DFT results

HSE06 on r2SCAN+rVV10 geometries run on monoclinic (P21/c) Hf0.5Zr0.5O2 with Ti on 6.25% of the cation sites, clamped to the polar phase's (111) plane at -2% biaxial strain, in its own lowest orientation, one quasi-random Hf15Zr15Ti2O64 cell (remark: not checked against measurements; the monoclinic phase is strongly distorted) finished: total energy difference with respect to the Pca2_1 ferroelectric film = -38.0 meV per formula unit
PBEsol run on antipolar orthorhombic Pbca HfO2, coherent with the (011) plane of the polar phase at -1% biaxial strain, in its own most stable orientation (remark: not checked against measurements) finished: total energy difference with respect to the Pca2_1 ferroelectric film = -19.2 meV per formula unit
PBEsol run on Pca2₁ ZrO2 with 6.25% Sc on cation sites, compensated by vacancies on 1.56% of O sites, film constrained in plane to the (111) net of the polar phase, biaxially strained by +1%, own lowest-energy orientation, alloy modeled by one Zr30Sc2O63 SQS (remark: not checked against measurements) finished: total energy difference with respect to the Pca2_1 ferroelectric film = 0.0 meV per formula unit
HSE06 on r2SCAN+rVV10 geometries run on P21/c monoclinic phase of HfO2 with Ba dopants at 3.12% of cation sites and charge-neutralizing O vacancies at 1.56% of sites, film constrained in plane to the (001) net of the polar phase, biaxially strained by -3%, own lowest-energy orientation, alloy modeled by one Hf31BaO63 SQS (remark: not checked against measurements) finished: total energy difference with respect to the Pca2_1 ferroelectric film = -41.3 meV per formula unit
HSE06 on r2SCAN+rVV10 geometries run on polar orthorhombic (Pca21) Hf0.5Zr0.5O2 with Gd on 6.25% of the cation sites and compensating vacancies on 1.56% of the O sites, clamped to the polar phase's (111) plane at -2% biaxial strain, in its own lowest orientation, one quasi-random Hf15Zr15Gd2O63 cell (remark: not checked against measurements) finished: total energy difference with respect to the Pca2_1 ferroelectric film = -0.6 meV per formula unit
HSE06 on r2SCAN+rVV10 geometries run on antipolar orthorhombic (Pbca) HfO2 with Sr on 3.12% of the cation sites and compensating vacancies on 1.56% of the O sites, clamped to the polar phase's (001) plane at -1% biaxial strain, in its own lowest orientation, one quasi-random Hf31SrO63 cell (remark: not checked against measurements) finished: total energy difference with respect to the Pca2_1 ferroelectric film = -21.5 meV per formula unit